First-principles data

compound & system & functional & remark & result \\
\hline
Ga-Zn-O in the amorphous phase (Ga:Zn at. ratio 1:2) & Zn atom (bonded to 4 O; 3.81 Å from the defect) at an O vacancy holding two H (charge 0; as two H on metals; the missing O was bonded to 2 Ga and 1 Zn; nearest metals Zn at 1.7 Å, Ga at 2.3 Å, Ga at 2.3 Å, Zn at 3.4 Å and Ga at 3.4 Å) & LAK on r2SCAN geometries & such values missed their lab check; a learned potential made the glass & QCC C_Q for Zn-67 19.6 MHz \\
In-Zn-O in the amorphous phase (In:Zn at. ratio 5:1) & Zn atom (bonded to 4 O at 1.91 to 2.01 Å), sample 6, generated by quenching, no defect introduced & r2SCAN with semicore states & such values missed their lab check; a learned potential made the glass & QCC C_Q for Zn-67 18.8 MHz \\
a-InGaZnO (In:Ga:Zn = 2:1:3) & Zn atom (bonded to 5 O; 3.65 Å from the defect) at interstitial H (charge -1; as H on metal; nearest metals Zn at 1.7 Å, Zn at 1.9 Å, Zn at 2.5 Å, Zn at 2.8 Å and Zn at 3.1 Å) & LAK on r2SCAN geometries & such values missed their lab check; a learned potential made the glass; usually not the lowest form at this charge; includes a lasting rearrangement of the glass & QCC C_Q for Zn-67 26.2 MHz \\
Ga-Zn-O in the amorphous phase (Ga:Zn at. ratio 2:1) & Zn atom (bonded to 4 O at 1.94 to 2.27 Å), sample 5, generated by quenching, no defect introduced & r2SCAN with semicore states & such values missed their lab check; a learned potential made the glass; the sign means little, as η is near 1 & QCC C_Q for Zn-67 -23.5 MHz \\
a-InGaZnO (In:Ga:Zn = 1:3:6) & Zn atom (bonded to 4 O; 3.61 Å from the defect) at an O vacancy (charge 0; the missing O was bonded to 1 Ga and 2 Zn; nearest metals Zn at 1.3 Å, Ga at 1.6 Å, Ga at 2.8 Å, Zn at 2.9 Å and Zn at 3.4 Å) & HSE06 on r2SCAN geometries & such values missed their lab check; a learned potential made the glass & QCC C_Q for Zn-67 -14.1 MHz \\
In-Zn-O in the amorphous phase (In:Zn at. ratio 1:2) & Zn atom (bonded to 4 O; 3.24 Å from the defect) at an O vacancy holding one H (charge -1; as H on metal; the missing O was bonded to 4 Zn; nearest metals Zn at 1.7 Å, Zn at 1.8 Å, Zn at 2.3 Å, Zn at 3.2 Å and Zn at 3.4 Å) & LAK on r2SCAN geometries & such values missed their lab check; a learned potential made the glass; it may ionize in a larger cell; metals trap two of the electrons, and in HSE06 such forms are almost never as stable as charge +1; includes a lasting rearrangement of the glass & QCC C_Q for Zn-67 6.4 MHz \\
amorphous In-Ga-Zn oxide (In:Ga:Zn = 1:2:1) & Zn atom (bonded to 4 O at 1.87 to 2.06 Å), defect-free, quenched sample 7 & LAK on r2SCAN geometries & such values missed their lab check; a learned potential made the glass & QCC C_Q for Zn-67 -20.4 MHz \\
In-Zn-O in the amorphous phase (In:Zn at. ratio 1:5) & Zn atom (bonded to 4 O at 1.91 to 2.10 Å), sample 6, generated by quenching, no defect introduced & LAK on r2SCAN geometries & such values missed their lab check; a learned potential made the glass & QCC C_Q for Zn-67 24.3 MHz \\
a-InGaZnO (In:Ga:Zn = 1:1:4) & Zn atom (bonded to 4 O; 3.88 Å from the defect) at an O vacancy (charge +2; the missing O was bonded to 1 In and 2 Zn; nearest metals Zn at 1.9 Å, Zn at 2.2 Å, Zn at 2.6 Å, In at 3.0 Å and In at 3.4 Å) & r2SCAN & such values missed their lab check; a learned potential made the glass & QCC C_Q for Zn-67 -15.2 MHz; quadrupolar asymmetry parameter ηQ 0.67 \\
Ga-Zn-O in the amorphous phase (Ga:Zn at. ratio 1:5) & Zn atom (bonded to 4 O; 3.59 Å from the defect) at interstitial H (charge -1; as H on metal; nearest metals Zn at 1.6 Å, Ga at 1.7 Å, Ga at 3.1 Å, Zn at 3.2 Å and Zn at 3.4 Å) & LAK on r2SCAN geometries & such values missed their lab check; a learned potential made the glass; usually not the lowest form at this charge & QCC C_Q for Zn-67 25.5 MHz \\
a-InGaZnO (In:Ga:Zn = 2:1:2) & Zn atom (bonded to 5 O; 3.09 Å from the defect) at an O vacancy with one H 2.1 Å away (charge -1; as H on metal; the missing O was bonded to 3 In and 1 Zn; the metals nearest to the vacant site are Zn at 1.7 Å, In at 1.7 Å, In at 2.1 Å, In at 2.6 Å and Zn at 3.6 Å) & HSE06 on r2SCAN geometries & such values missed their lab check; a learned potential made the glass; it may ionize in a larger cell; metals trap two of the electrons, and in HSE06 such forms are almost never as stable as charge +1; the sign means little, as η is near 1 & QCC C_Q for Zn-67 19.4 MHz \\
amorphous In-Ga-Zn oxide (In:Ga:Zn = 5:1:6) & Zn atom (bonded to 4 O; 3.45 Å from the defect) at an O vacancy with one H 2.7 Å away (charge -1; as H on metal; the missing O was bonded to 1 In and 3 Zn; the metals nearest to the vacant site are Zn at 1.6 Å, Zn at 1.8 Å, In at 2.0 Å, Zn at 2.2 Å and Zn at 3.1 Å) & LAK on r2SCAN geometries & such values missed their lab check; a learned potential made the glass; it may ionize in a larger cell; metals trap two of the electrons, and in HSE06 such forms are almost never as stable as charge +1; the sign means little, as η is near 1 & QCC C_Q for Zn-67 -12.2 MHz \\
amorphous InGaZnO4 (cooled at 3 K/ps) & Zn atom (bonded to 4 O; to 5 O without the defect; 3.36 Å from the defect) at an O vacancy holding two H (charge 0; as two H on metals; the missing O was bonded to 2 In and 2 Zn; nearest metals In at 2.0 Å, Zn at 2.0 Å, Zn at 2.2 Å, In at 2.7 Å and Ga at 3.3 Å) & LAK on r2SCAN geometries & such values missed their lab check; a learned potential made the glass & QCC C_Q for Zn-67 -27.1 MHz \\
In-Zn-O in the amorphous phase (In:Zn at. ratio 1:3) & Zn atom (bonded to 4 O; 3.08 Å from the defect) at an O vacancy holding one H (charge -1; as H on metal; the missing O was bonded to 1 In and 3 Zn; nearest metals Zn at 1.9 Å, Zn at 2.1 Å, Zn at 2.1 Å, In at 2.2 Å and Zn at 3.1 Å) & HSE06 on r2SCAN geometries & such values missed their lab check; a learned potential made the glass; it may ionize in a larger cell; metals trap two of the electrons, and in HSE06 such forms are almost never as stable as charge +1 & QCC C_Q for Zn-67 26.6 MHz \\
amorphous In-Ga-Zn oxide (In:Ga:Zn = 1:3:2) & Zn atom (bonded to 5 O at 1.93 to 2.23 Å), defect-free, quenched sample 6 & r2SCAN with semicore states & such values missed their lab check; a learned potential made the glass & QCC C_Q for Zn-67 -22.6 MHz \\
a-InGaZnO (In:Ga:Zn = 1:1:2) & Zn atom (bonded to 5 O; 2.60 Å from the defect) at interstitial H (charge -1; as a hydroxyl; nearest metals Zn at 2.5 Å, Ga at 2.5 Å, Zn at 2.6 Å, Ga at 2.7 Å and Zn at 2.8 Å) & HSE06 on r2SCAN geometries & such values missed their lab check; a learned potential made the glass; metals trap two of the electrons, and in HSE06 such forms are almost never as stable as charge +1; includes a lasting rearrangement of the glass; the sign means little, as η is near 1 & QCC C_Q for Zn-67 -24.0 MHz \\